{"formula": "tetragonal AlInAs2(100) [zincblende (110)]/orthorhombic RuSb2(010)", "xc": "r2SCAN+rVV10", "work of separation W_sep [J/m²]": 1.40, "shortest distance across the interface [angstrom]": 2.58, "interface dipole potential step ΔV [eV]": 0.202}
{"formula": "tetragonal Sn(100)/cubic YPt3(111)", "xc": "r2SCAN+rVV10", "work of separation W_sep [J/m²]": 2.54, "shortest distance across the interface [angstrom]": 2.67, "Φ(Sn) − Φ(YPt3) [eV]": -0.243}
{"formula": "orthorhombic ZrSi2(021)/cubic ZnSe(110)", "xc": "r2SCAN+rVV10", "remark": "this method failed a lab check: work of separation", "work of separation W_sep [J/m²]": 0.724}
{"formula": "cubic TiW(111) [bcc (111)]/W(111) (Im-3m), fit 2", "xc": "r2SCAN+rVV10", "work of separation W_sep [J/m²]": 8.02, "shortest distance across the interface [angstrom]": 2.74, "Φ(TiW) − Φ(W) [eV]": 0.199}